* an isolated pair of neutral Sc atoms, lowest electronic state found, head-on collision, by centre-of-mass energy: scalar-relativistic ωB97M-V (remark: not checked against measurements) distance of closest approach (at 1000 eV) 0.483 Å, distance of closest approach (at 3000 eV) 0.3209 Å
* free pair of neutral boron and silver atoms, b = 0 trajectory on the lowest electronic state found, as a function of relative translational energy: scalar-relativistic Hartree-Fock (remark: not checked against measurements) distance of closest approach (at 1 eV) 1.719 Å, distance of closest approach (at 3 eV) 1.544 Å, distance of closest approach (at 10 eV) 1.281 Å, distance of closest approach (at 30 eV) 1.038 Å, distance of closest approach (at 100 eV) 0.800 Å, distance of closest approach (at 300 eV) 0.598 Å
* free pair of neutral nitrogen and tellurium atoms, b = 0 trajectory on the lowest electronic state found, as a function of relative translational energy: scalar-relativistic CCSD(T) (remark: not checked against measurements) distance of closest approach (at 1 eV) 1.507 Å, distance of closest approach (at 3 eV) 1.449 Å, distance of closest approach (at 10 eV) 1.326 Å, distance of closest approach (at 30 eV) 1.155 Å, distance of closest approach (at 100 eV) 0.911 Å, distance of closest approach (at 300 eV) 0.672 Å
* free pair of neutral chlorine and xenon atoms, b = 0 trajectory on the lowest electronic state found, as a function of relative translational energy: scalar-relativistic MP2 (remark: not checked against measurements) distance of closest approach (at 1000 eV) 0.595 Å